- first intermediate in the aqueous cleavage of the Ge-O bond of Ge(OH)3-OSi(OH)3 (a cluster model of SiGe's oxide) by HCl, 3 further explicit waters, etchant at 1 mol/L, its parts already together, associative path; at this point: adduct: B3LYP-D4/C-PCM d(Ge–O) for the bond to the leaving group 1.784 Å, new Ge–Cl bond length 2.532 Å, ∠(new bond, bond to LG) 89 degrees
- the first intermediate in the aqueous cleavage of the Ge-O bond of Ge(OH)3-OH by HF, 3 further explicit waters, etchant at 1 mol/L, associative path; at this point: adduct: B3LYP-D4/C-PCM d(Ge–O) for the bond to the leaving group 1.816 Å, new Ge–F bond length 1.884 Å, ∠(new bond, bond to LG) 89 degrees